compound; symmetry; method; result
Cu3Fe; P4/mmm; DFT-r2SCAN; "L* 85; a* value -4; b* 7; CIE 1976 a,b chroma 8"
Tl2B4O7; P-1; DFT-r2SCAN; "mean Bader atomic volume of thallium 31.8 Å³; mean Bader atomic volume of boron 1.4 Å³; mean Bader atomic volume of oxygen 14.8 Å³"
TlNF; P21/c; r2SCAN+rVV10 shifted to the HSE06 gap; "n(589 nm) at 4° from the a axis 1.79; refractive index at 589 nm for light polarized along b 1.89; refractive index n for 589 nm light polarised almost normal to the a–b plane 1.91"
CuPtCaSi2; I-4m2; DFT-r2SCAN; "width of the photon-energy range with hyperbolic dispersion 0.00 eV; avg. Im ε_inter for λ from 800 to 2500 nm 27"
Al3C; R-3m; DFT-r2SCAN; "per-atom electron population of the occupied Al(3p) states 1.8; per-atom electron population of the occupied C(2p) states 3.9; band center ε_2p − EF of occupied C states -3.98 eV"
C15H9Br3N2O4S; P-1; r2SCAN+rVV10; electron effective mass 9.10 m_0
Pb2CaTeO6; P21/c; DFT-r2SCAN; "principal EFG component Vzz at the Te site -4.06 ×10²¹ V/m²; Te quadrupolar asymmetry parameter ηQ 0.11"
Ga3Ge; I4/mmm; DFT-r2SCAN; "Ga 4s projected DOS at the Fermi level (states/eV per Ga atom) 0.12; Ga 4p projected DOS at the Fermi level (states/eV per Ga atom) 0.22; Ge 4s projected DOS at the Fermi level (states/eV per Ge atom) 0.052; Ge 4p projected DOS at the Fermi level (states/eV per Ge atom) 0.38"
TcO2F; Imma; DFT-r2SCAN; "average partial charge on technetium by Bader partitioning 2.45 e; average partial charge on oxygen by Bader partitioning -0.88 e; average partial charge on fluorine by Bader partitioning -0.69 e"
NbCrBiO6; Cmm2; r2SCAN+U; "slope of Eg versus pressure 1.4 meV/GPa; theoretical volumetric deformation potential of the energy gap -0.26 eV; theoretical slope of the minimum direct gap vs. ln(V/V0) -1.75 eV; slope of ln(magnetic moment) vs. ln(volume) 0.23; bulk modulus under hydrostatic loading 184 GPa"
Au3Ni; P4/mmm; DFT-r2SCAN; net magnetization 0.00 μB/atom
SnIn5Zr6; Immm; DFT-r2SCAN; "per-atom electron population of the occupied Sn(5s) states 1.3; band center ε_5s − EF of occupied Sn states -8.11 eV; per-atom electron population of the occupied Sn(5p) states 2.8; band center ε_5p − EF of occupied Sn states -3.19 eV"
BaAl2O4; Ama2; DFT-r2SCAN; "slope of Eg versus pressure 37.7 meV/GPa; theoretical volumetric deformation potential of the energy gap -3.37 eV; theoretical slope of the minimum direct gap vs. ln(V/V0) -3.37 eV; bulk modulus under hydrostatic loading 89.3 GPa"
MgSb2S4; C2/m; r2SCAN+rVV10; "stiffness matrix element C11 43.9 GPa; stiffness matrix element C12 19.0 GPa; stiffness matrix element C13 8.0 GPa; stiffness matrix element C22 88.4 GPa; stiffness matrix element C23 16.2 GPa; stiffness matrix element C33 41.5 GPa"
LiTcO2F4; P-421m; r2SCAN+rVV10; "minimum Tc–O interatomic distance 1.66 Å; minimum Tc–F interatomic distance 1.87 Å; minimum Li–F interatomic distance 1.97 Å"
AlPdBa; P213; DFT-r2SCAN; "real part of the relative permittivity at 633 nm -1.3; imaginary relative permittivity (2nk) at 633 nm 20"